Calculated properties

* fluorinated (110) face of rutile-phase SnO2 carrying 9.3 fluorine atoms per square nanometer, ligand transfer F* + Sn(acac)2 → acac* + SnF(acac), which hands acac to a top Sn atom (originally bonded to 5 O and 1 F), 1.29 nm² cell: HSE06-D3(BJ)//r2SCAN+rVV10 (remark: not checked against measurements; a structure isn't fully relaxed; its electronic state is in doubt; sensitive to the slab's thickness) adsorption energy before reaction (negative if bound) -3.52 eV
* bare Al(111), ordered monolayer of the phosphonic acid C8H19O3P (R-PO(OH)2 → RPO3* + H2, R = octyl): optB88-vdW on rev-vdW-DF2 geometries (remark: not checked against measurements; a thicker slab binds a little more weakly; a small difference, which magnifies errors) reaction energy per added molecule (on going from 3.63 to 4.15 per nm², negative if favourable) -4.5 eV
* unsupported (110) nanosheet of 4 cation layers taken from the Pbcn polymorph of GeO2 (isostructural with α-PbO2), indexed on a 4.3 × 5.3 × 4.8 Å cell, with 3 H2O taken up on each face per 33 Å² cell: PBEsol on r2SCAN+rVV10 geometries (remark: the same calculation in r2SCAN+rVV10 missed its lab check) surface energy (mean of both faces, relative to the crystal and free H2O at 0 K) -0.8 J/m2, energy change from the bare film (per H2O taken up, negative if favorable) -1.415 eV
* gas-phase dissociation PMe2(NiPr2) → PMe2 + NiPr2: B2GP-PLYP-D3(BJ)//ωB97X-D3(BJ) (remark: not checked against measurements) bond dissociation energy at 0 K 2.89 eV
* amorphous 1:2:1 indium-gallium-zinc oxide, Ga atom (bonded to 4 O; 2.77 Å from the defect) at interstitial H (charge +1; as a hydroxyl; nearest metals Ga at 2.4 Å, Ga at 2.8 Å, Ga at 2.8 Å, Zn at 2.8 Å and Ga at 2.9 Å): r2SCAN meta-GGA (remark: not checked against measurements; a learned potential made the glass; includes a lasting rearrangement of the glass; without the cell's charged background, about 0.2 eV higher per unit of positive charge; with the core hole its sign may differ) initial-state Ga 1s binding-energy shift (relative to its element's mean in the defect-free film) 0.05 eV, initial-state Ga 1s binding-energy shift (relative to the same atom without the defect) 0.15 eV
* MoP (space group P-6m2), Li diffusing by the vacancy mechanism, on Mo's site, paired with a vacancy of Mo: PBEsol on r2SCAN geometries (remark: not checked against measurements; a structure wasn't relaxed in its final electronic state; a saddle isn't fully relaxed; activation energies built on it missed their lab check) migration barrier (within the (001) plane) 4.06 eV, upper bound on the migration barrier (in all three dimensions) 5.55 eV, top of the highest hop in which the guest moves (above the lowest guest-vacancy pair) 0.70 eV
* gaseous ZrCpMe3, name: (cyclopentadienyl)trimethylzirconium: binary-encounter-Bethe (BEB) theory on G0W0 levels//ωB97X-D3(BJ) (remark: not checked against measurements) electron-impact ionization rate coefficient (Maxwellian electrons, kT = 2 eV) 1.1e-15 m³/s, electron-impact ionization rate coefficient (Maxwellian electrons, kT = 3 eV) 7.6e-15 m³/s, electron-impact ionization rate coefficient (Maxwellian electrons, kT = 5 eV) 4.4e-14 m³/s, electron-impact ionization rate coefficient (Maxwellian electrons, kT = 10 eV) 2.1e-13 m³/s
* pristine Ru(0001), band of the C-C stretch of CH bonded to two C (mixed with the bend of CH bonded to two C and Ru; C-C stretch of CH bonded to two C and Ru; one mode per cell) at the reacting site before the step C5H5* + H* → CpH (earlier: CpH dissociates at a bond to H), 1.0 nm² cell: DFT (PBEsol) mean length of the stretching bonds 1.455 Å
* amorphous In-Zn-O with In:Zn = 1:1, O atom (bonded to 3 In; 3.46 Å from the defect) at an O vacancy holding two H (charge +2; as one H on metal and a hydroxyl; the missing O was bonded to 3 In and 1 Zn; nearest metals Zn at 1.8 Å, In at 2.2 Å, In at 2.3 Å, In at 2.8 Å and In at 3.0 Å): r2SCAN meta-GGA (remark: such values missed their lab check; a learned potential made the glass) quadrupole coupling C_Q of ¹⁷O 5.63 MHz, field-gradient asymmetry η 0.48
* ZnO in the NaCl (B1) structure containing 16.7% lithium and 16.7% aluminum on the metal sites, stress-free, one quasi-random Zn32Li8Al8O48 cell: DFT-LDA (remark: not checked against measurements) lattice constant a 4.142 Å
* entrance-channel complex of the protolysis NbI5(g) + CH3CH(CH3)OH(g) → Nb(CH3CH(CH3)O)I4(g) + HI(g), singlet: ωB97M-V//ωB97X-D3(BJ) (remark: not checked against measurements) enthalpy at 298 K relative to the separated reactants -79.7 kJ/mol
* gaseous Fe(CO)3(CNMe), name: tricarbonyl(methyl isocyanide)iron: binary-encounter-Bethe (BEB) theory on G0W0 levels//ωB97X-D3(BJ) (remark: not checked against measurements; a ground state's spin is unsure) electron-impact ionization rate coefficient (Maxwellian electrons, kT = 2 eV) 9.5e-16 m³/s, electron-impact ionization rate coefficient (Maxwellian electrons, kT = 3 eV) 5.1e-15 m³/s, electron-impact ionization rate coefficient (Maxwellian electrons, kT = 5 eV) 2.7e-14 m³/s, electron-impact ionization rate coefficient (Maxwellian electrons, kT = 10 eV) 1.3e-13 m³/s
* baddeleyite-type HfO2, Sn(Hf)-W(Hf) pair, charge +1, spin 1/2, about C1 symmetry, nucleus: Hf with 7 O at 2.03 to 2.23 Å, 3.43 Å from the atom with the most spin: HSE06 hybrid DFT net spin on the atom (in its Voronoi cell) 0.006 electrons, net s spin on the atom (in its PAW sphere) 0.001 electrons, net p spin on the atom (in its PAW sphere) 0.001 electrons, net d spin on the atom (in its PAW sphere) 0.004 electrons
* SrF2 (space group Fm-3m), fluorite-type structure, in tension along [100], other stresses relaxed: r2SCAN meta-GGA (remark: not checked against measurements; in r2SCAN an instability sets in before the peak) engineering tensile strain at the peak stress 50 %
* (0001) surface of β-Si3N4 bearing 6.0 NH2 and 6.0 NH per square nanometer, band of the antisymmetric N-H stretch of hydrogen-bonded NH2 bonded to Hf and Si (one mode per cell) at the reacting site before the step N-H* + N-HfCl3* → (N)2HfCl2* + HCl (earlier: HfCl4 binds at N-H and loses Cl as HCl), 1.5 nm² cell: r2SCAN+rVV10 (remark: such values missed their lab check in r2SCAN+rVV10; rough for a hydrogen-bonded group) anharmonic wavenumber (Morse estimate) 3301 cm-1
* polar orthorhombic (Pca21) HfO2 with Sr on 6.25% of the cation sites and Ta on 12.5% of the cation sites, stress-free, one quasi-random Hf26Ta4Sr2O64 cell, uniform polarization reversal with the polar and spacer layers swapping roles: HSE06 on r2SCAN+rVV10 geometries theoretical band gap (at the transition state) 5.4 eV
* initially bare diamond(100), with symmetric dimers (2×1), after adsorbing 1.0 HF per nm², 1.01 nm² cell: r2SCAN+rVV10 (remark: from a provisional projection; r2SCAN+rVV10's magnetism here may be an artefact) mean ICOHP of the intact back bonds to C before the modification (surface C bonded to 1 F of the added atoms) -12.84 eV, mean ICOHP of the intact back bonds to C after the modification (surface C bonded to 1 F of the added atoms) -10.42 eV
* amorphous In-Zn-O with In:Zn = 5:1, interstitial H (charge -1): r2SCAN meta-GGA (remark: not checked against measurements; a learned potential made the glass; with the core hole its sign may differ; some sites aren't minima in HSE06; some sites include a lasting rearrangement of the glass; most sites probably have a lower form) scatter (1σ) of the initial-state O 1s binding-energy shift (among 30 sites, each averaged over the O within 4 Å of the defect, relative to the same atoms without it) 0.09 eV
* amorphous Ga-Zn-O with Ga:Zn = 1:1, O atom (neighbours Ga at 1.83 Å (which has 4 O), Zn at 1.94 Å (4 O), Zn at 1.99 Å (4 O)), defect-free, quenched sample 7, 1 eV broadening, energy scale calibrated to ZnO's measured peak: r2SCAN with a full core hole (remark: such values missed their lab check; a learned potential made the glass) onset of the O K-edge absorption (where the cross-section reaches 0.25 Mb) 532.23 eV, centroid of the O K-edge absorption (over 528 to 548 eV) 538.52 eV, peak energy of the O K-edge absorption (1st of 2 peaks) 534.6 eV, peak energy of the O K-edge absorption (2nd of 2 peaks) 540.9 eV
* amorphous In-Ga-Zn oxide (In:Ga:Zn = 1:4:1), O atom (neighbours Ga at 1.87 Å (which has 4 O), Zn at 1.93 Å (4 O), In at 2.23 Å (6 O); 1.43 Å from the defect) at an O vacancy (charge +2; the missing O was bonded to 2 Ga and 1 Zn; nearest metals Zn at 2.0 Å, Ga at 2.3 Å, Ga at 2.6 Å, In at 3.0 Å and Ga at 3.7 Å): r2SCAN ΔSCF (remark: not checked against measurements; a learned potential made the glass; includes a lasting rearrangement of the glass; without the cell's charged background, about 0.2 eV higher per unit of positive charge) core-level O 1s binding-energy shift (relative to its element's mean in the defect-free film) -0.21 eV
* an O vacancy near the interface of HfSiO4 on Si(001), 0.9 Å into the amorphous HfSiO4 from interface 1, the upper (001) face of Si against HfSiO4, total charge +1, reaction: among the atoms of Si-H-Si, a step that breaks Si-H and forms Si-Si, O-Hf and O-H: HISS (remark: one path at one site in one model; not checked against measurements) reaction energy (final less initial state) -0.13 eV
* monoclinic ZrO2, point defect Mo(Zr), charge 0, spin 1, about C1 symmetry, nucleus: O with 1 Mo at 2.16 Å and 3 Zr at 2.16 to 2.27 Å, 2.16 Å from the atom with the most spin: DD-PBE0 on HSE06 geometries isotropic ¹⁷O hyperfine coupling a 0.09 MHz, axial ¹⁷O hyperfine coupling b (A∥ = a + 2b) 2.03 MHz, quadrupole coupling eQVzz/h of ¹⁷O -1.93 MHz, net spin on the atom (in its Voronoi cell) 0.047 electrons
* hydroxylated α-Al2O3(0001), with 15.3 bridging OH per nm², band of the antisymmetric Al-C stretch of CH3 bonded to Al (one mode per cell) at the reacting site after the step O-SiMe3* + AlMe3 → O-AlMe2* + SiMe4 (earlier: SiMe3(NMe2) binds at O-H and loses NMe2 as HNMe2), 1.4 nm² cell: r2SCAN+rVV10 (remark: the product may have lower forms; less sure, as it couples to atoms that were held) share of the named motion in the band 55 %
* interstitial O atom near the interface of a SiO2 layer on Si(111), 9.0 Å into the Si from interface 2, bonded to 2 Si at charge 0: HSE06 hybrid DFT (remark: one site in one model) net spin moment (charge state 0) 0.00 μB, length of the O atom's shortest bond, to Si (charge state 0) 1.610 Å, intrinsic atomic orbital (IAO) charge of the O atom (charge state 0) -0.92 e